cubic Cu (space group Fm-3m), interstitial-interstitial C–O complex, 108-atom host supercell by RPBE on rescaled r2SCAN geometries (remark: not checked against measurements; may not be converged with the k-mesh; only an order of magnitude, with no vibrational entropy) => equilibrium log₁₀[c_pair/(c1 c2)] in dilute solution at 100 °C (c1 and c2 for unpaired atoms, all concentrations per host atom) 2.4, equilibrium log₁₀[c_pair/(c1 c2)] in dilute solution at 400 °C (c1 and c2 for unpaired atoms, all concentrations per host atom) 1.8